Crystal & Space group & Method & Remark & Spin moment of Tb [μB] & experiment \\
\hline
hcp terbium & P6_3/mmc & AM05 & 4f moments left out & 0.00 & ordered moment 9.5 μB (hcp, for Tb, neutron diffraction) \\